First-principles data

dried a-SiO2 with strained, exposed Si sites and 1.4 free OH/nm², reaction O-H* + PH3 → O-PH2* + H2, 10 Pa gas pressure, 1.45 nm² cell | transition-state theory on HSE06-D3(BJ)//r2SCAN+rVV10 (remark: r2SCAN+rVV10 missed its lab check on sticking probabilities; one patch of a glass that a learned potential made; other bonds change too; the slab has a lower form; with estimated vibrations) | common logarithm of the forward reaction rate coefficient (per second, from the adsorbed state) at 250 °C: -20.0